Calculated properties

An added N atom (bonded to 2 Ti at 1.78 to 1.96 Å and 1 Hf at 2.05 Å; 1.5 Å into the monoclinic HfO2(010) from the electrode's outer plane) at N on O's site (1.5 Å into the monoclinic HfO2(010) from the electrode's outer plane) in a stack of monoclinic HfO2(010) between TiN(001) electrodes with 7.5 more O per nm² was studied in PBEsol ΔSCF on r2SCAN geometries (remark: atoms' shifts narrowly missed their lab check; one small model of the interface; includes a wider rearrangement of the stack), where its N 1s BE (vs. EF, calibrated to one measured line) equals 395.68 eV, its ΔBE of N 1s (reference: mean line inside the electrode, defect absent) equals -1.61 eV, its N 1s core-level shift in the initial-state approximation, relative to the average for atoms inside the electrode in the absence of the defect equals -1.78 eV and its core-hole relaxation part of the N 1s chemical shift with respect to the average line inside the electrode in the pristine structure equals 0.17 eV.
An N atom (in H3N2; bonded to H and N, and to 2 In of the surface) of the adsorbed product of the step OH* + N2H4 → NHNH2* + H2O on (111) facet of In2O3 in the bixbyite structure, hydroxylated to 3.4 bridging OH per nm² (θ = 0.56 nm⁻²) was studied in HSE06 ΔSCF on r2SCAN+rVV10 geometries (remark: the product may have lower forms), where its N 1s core ionization energy (relative to the vacuum level of the surface with no adsorbate, calibrated using one experimental peak) equals 403.36 eV.
A surface N atom (bonded to 4 Ta, and to Ta of the adsorbate; 0.4 Å above the adsorbate-free surface's top heavy atom) beside intact adsorbed Ta(NMe2)5 on clean cubic TaN(100) in a distorted geometry (θ = 0.65 nm⁻²) was studied in RPBE ΔSCF on r2SCAN+rVV10 geometries (remark: its lab check passed, but had no case like this; the thin slab distorts; the surface is metastable, as it has a lower form; partly dissociated, with a bond stretched by over 18%; the slab is probably too thin, so it may be 0.4 eV off), where its N 1s core-level binding energy relative to EF (calibrated against one experimental peak) equals 397.84 eV and its N 1s chemical shift referenced to the substrate's own N 1s line equals -0.61 eV.
Within r2SCAN ΔSCF on r2SCAN+rVV10 geometries, an N atom (bonded to 2 C and Hf; one of 2 alike) of intact adsorbed HfCp(NMe2)3 on bare GaAs (110) substrate (θ = 0.74 nm⁻²) (remark: its lab check passed, but had no case like this) is found to have a N 1s core ionization energy (relative to the vacuum level of the surface with no adsorbate, calibrated using one experimental peak) of 403.15 eV.